Calculated properties

- KLaV2O7 (space group Cmcm, no. 63), spin-unpolarized: DFT-r2SCAN ΔE_f -2.9 eV per atom
- Sc2HfWReOs3 (space group R3m, no. 160): DFT-r2SCAN ΔE_f -0.4 eV per atom
- Ga4SnO7 (space group Pmn21, no. 31): DFT-r2SCAN ΔE_f -1.9 eV per atom
- Mg11InSe4S8 (space group P1), no spin: r²SCANh ΔE_f -1.5 eV per atom
- Mo2Au2CO2 (space group R-3m, no. 166): DFT-PBEsol ΔE_f -0.9 eV per atom
- Ni5Sn12 (space group P4/mmm, no. 123): DFT-r2SCAN ΔE_f -0.1 eV per atom
- HgScHf2N2 (space group P63/mmc, no. 194): DFT-r2SCAN ΔE_f -1.4 eV per atom
- LaIn7Ga16N24 (space group Pm): DFT-HSE06 ΔE_f -0.4 eV per atom
- LiGe3P3 (space group I4/m, no. 87): r²SCAN+rVV10 ΔE_f -0.1 eV per atom
- Ag2Nb3O7F3 (space group Cc): r²SCAN+rVV10 ΔE_f -2.5 eV per atom
- La5Te4 (space group I4/m, no. 87): DFT-r2SCAN ΔE_f -1.5 eV per atom
- CsHf12B16Bi7 (space group P3m1): r²SCAN+rVV10 ΔE_f -0.8 eV per atom
- ZrTiMo2O10 (space group P-1): r²SCAN+rVV10 ΔE_f -2.7 eV per atom
- Cs2LaSmS4 (space group Pmma, no. 51): DFT-r2SCAN ΔE_f -2.2 eV per atom
- Ti2CuAu2 (space group I4/mmm): DFT-r2SCAN ΔE_f -0.3 eV per atom
- Ir2Be (space group P-3m1, no. 164): r²SCAN+rVV10 ΔE_f -0.1 eV per atom